| compound | space group | case | method | remark | result |
|---|---|---|---|---|---|
| fluorinated α-Al2O3(0001), with 15.3 F per nm² | - | reaction Al* + 3 F* + 3 CH3OH(g) → Al vacancy + Al(OCH3)3(g) + 3 HF(g) at a top Al atom (originally bonded to 3 O and 3 F), 1.37 nm² cell | rev-vdW-DF2//r2SCAN+rVV10 | r2SCAN+rVV10 missed its lab check on which materials etch | overall reaction energy per atom removed 5.49 eV |
| CaRh2Ge2 | I4/mmm, #139 | r2SCAN structure | LAK | - | mean Fermi velocity 7.32 ×10⁵ m/s |
| zinc-blende GaAs | F-43m | Ge on As's site, charge -1, no free-carrier scattering, 1e20 defects/cm³ | r2SCAN + T-matrix and Boltzmann transport | this method missed its lab check on dopants that give free carriers; the defect's scattering is probably a little low; the change in the bonds probably reaches beyond the atoms calculated | reduction of the lattice thermal conductivity at 300 K 6.6 %; added thermal resistivity at 300 K 1.7 m K/kW |
| gaseous GaCl2(NMe3) | - | name: dichloro(trimethylamine)gallium | B2GP-PLYP-D3(BJ)//ωB97X-D3(BJ) | not checked against measurements | vertical ionization energy 7.52 eV; adiabatic ionization energy 6.25 eV; vertical electron affinity 1.15 eV; adiabatic electron affinity 2.16 eV; anion vertical detachment energy 3.13 eV |
| SiOₓ (amorphous, x = 1.5, cell formula Si44O66) | - | reaction Si-Si + HF → Si-F + H-Si of one molecule with one Si-Si bond, at one 2.37 Å bond picked for a low product, with the attacked Si bonded to 3 O and 1 Si, and the leaving Si to 2 O and 2 Si at angles of 99°, 109° and 117° to the bond, with the molecule beside it, before it reacts | r2SCAN+rVV10 | the glass is a bond-switching model | Bader charge of the attacked Si 2.21 e; Bader charge of the leaving Si 1.97 e; Bader charge of the molecule's F -0.81 e; Bader charge of the transferred H 0.76 e |
| InGaZnO4 in the amorphous state | - | O atom (bonded to 3 In and 1 Zn; 3.87 Å from the defect) at an O vacancy (charge 0; the missing O was bonded to 1 In and 3 Zn; nearest metals Zn at 1.7 Å, Zn at 1.9 Å, In at 2.0 Å, Zn at 2.5 Å and Ga at 3.5 Å) | r2SCAN | such values missed their lab check; a learned potential made the glass; it may ionize in a larger cell | quadrupole coupling C_Q of ¹⁷O 3.31 MHz; field-gradient asymmetry η 0.33 |
| the reaction Al(CH3)2Cl* → Al(CH3)Cl* + CH3* on Mo(321) | - | - | optB88-vdW//rev-vdW-DF2 | the same calculation in rev-vdW-DF2 missed its lab check; a lower path, on which other bonds change too, may exist; it probably has a faster way to split; further bonds break past the saddle | activation barrier from the adsorbed reactant 0.33 eV; energy of the transition state relative to the gas-phase reactant -2.31 eV |
| the gas-phase dissociative ionization e⁻ + EtNH2 → CH3CHNH2⁺ + H + 2 e⁻ | - | parent molecule: ethylamine | PBE0-D3(BJ)//ωB97X-D3(BJ) | - | thermochemical threshold energy at 0 K 9.43 eV |